Calculated properties

Q: What does r²SCAN give for CaVIrGe2 [I-4m2, no. 119] (remark: doubtful)?
A: The E_form is -0.59 eV atom⁻¹.